Simulation summary

calcium ruthenium iridium silicide (CaRuIrSi2) (I-4m2, #119), (100) surface plane, film 6.2 angstroms in thickness by v2-sregTM -> work function 4.32 eV
Ba2OHI(100) surface (C2/m, #12), film 6.1 angstroms in thickness by r2SCAN meta-GGA -> ionization energy 5.23 eV
Fr3TeSe (P-6, #174) by DD-r²SCANH -> calculated widest gap near the Fermi level 2.797 eV, calculated gap between filled and empty levels 2.797 eV
ruthenium iridium oxide (Ru2IrO6) (P-3m1, #164) by SevenNet-l3i5 (machine-learned potential) -> volume 9.6 Å³ per atom